* gas-phase dissociative electron attachment e⁻ + Co(CO)(NO)(CNMe) → Co(CO)(CNMe)⁻ + NO, CNMe: methyl isocyanide: ωB97M-V//ωB97X-D3(BJ) (remark: not checked against measurements; spin-contaminated; a ground state's spin is unsure) thermochemical reaction threshold ΔE(0 K) 1.05 eV
* gas-phase dissociative ionization e⁻ + SiF3(SMe) → SiF3⁺ + SMe + 2 e⁻: r²SCAN-D4//ωB97X-D3(BJ) (remark: not checked against measurements) thermochemical reaction threshold ΔE(0 K) 13.06 eV
* gas-phase dissociative electron attachment e⁻ + NiH(dmap) → Ni(dmap) + H⁻, dmap: 1-dimethylamino-2-propoxo: ωB97M-V//ωB97X-D3(BJ) (remark: not checked against measurements) thermochemical reaction threshold ΔE(0 K) 2.07 eV
* the gas-phase ion-pair formation e⁻ + TiCl3(OPh) → TiCl3⁻ + OPh⁺ + e⁻: r²SCAN-D4//ωB97X-D3(BJ) (remark: not checked against measurements) thermochemical reaction threshold ΔE(0 K) 10.36 eV
* WBr₂ + Br⁻ channel of DEA to gaseous WBr₃: PBE0-D3(BJ)//ωB97X-D3(BJ) (remark: not checked against measurements) thermochemical reaction threshold ΔE(0 K) 0.55 eV
* the gas-phase dissociative electron attachment e⁻ + Ru(C2H4)(CO)2 → Ru(CO)2⁻ + C2H4: r²SCAN-D4//ωB97X-D3(BJ) (remark: not checked against measurements) thermochemical reaction threshold ΔE(0 K) 0.23 eV
* gas-phase ion-pair formation e⁻ + GaH2(OiPr) → GaH2⁻ + OiPr⁺ (rearranged) + e⁻: r²SCAN-D4//ωB97X-D3(BJ) (remark: not checked against measurements) thermochemical reaction threshold ΔE(0 K) 8.47 eV
* gas-phase dissociative electron attachment e⁻ + InMe(SiH3) → In(SiH3) + CH3⁻: r²SCAN-D4//ωB97X-D3(BJ) (remark: not checked against measurements) thermochemical reaction threshold ΔE(0 K) 1.37 eV
* the gas-phase dissociative ionization e⁻ + Hhfac → CF3CCHC(O)CF3⁺ (rearranged) + OH + 2 e⁻, parent molecule: hexafluoroacetylacetone (enol): B2GP-PLYP-D3(BJ)//ωB97X-D3(BJ) (remark: this method's mean absolute error is over its lab check's limit) thermochemical reaction threshold ΔE(0 K) 13.56 eV
* gas-phase dissociative ionization e⁻ + Hf(OiPr)3 → Hf(OiPr)2⁺ + OiPr + 2 e⁻: r²SCAN-D4//ωB97X-D3(BJ) (remark: not checked against measurements) thermochemical reaction threshold ΔE(0 K) 10.80 eV
* SH⁻ formation via Ge atom loss upon electron attachment to gas-phase Ge(SH): PBE0-D3(BJ)//ωB97X-D3(BJ) (remark: not checked against measurements; an atom's spin-orbit lowering may be too small) thermochemical reaction threshold ΔE(0 K) 1.19 eV
* H-loss channel forming SiHBrI⁻ in DEA to gaseous SiH₂BrI: B2GP-PLYP-D3(BJ)//ωB97X-D3(BJ) (remark: not checked against measurements) thermochemical reaction threshold ΔE(0 K) 1.05 eV
* IrF₄ + O⁻ channel of DEA to gaseous IrOF₄: CCSD(T)//ωB97X-D3(BJ) (remark: not checked against measurements; some of this molecule's thresholds have a large triples correction) thermochemical reaction threshold ΔE(0 K) 1.35 eV
* the gas-phase dissociative ionization e⁻ + PO(OMe) → PO + OCH3⁺ (rearranged) + 2 e⁻: CCSD(T)//ωB97X-D3(BJ) (remark: not checked against measurements) thermochemical reaction threshold ΔE(0 K) 11.47 eV
* gas-phase dissociative electron attachment e⁻ + SnH3(NHtBu) → SnH3 + NHtBu⁻: r²SCAN-D4//ωB97X-D3(BJ) (remark: not checked against measurements) thermochemical reaction threshold ΔE(0 K) 1.98 eV
* gas-phase ion-pair formation e⁻ + SnMeI2 → SnI2⁻ + CH3⁺ + e⁻: ωB97M-V//ωB97X-D3(BJ) (remark: not checked against measurements) thermochemical reaction threshold ΔE(0 K) 8.93 eV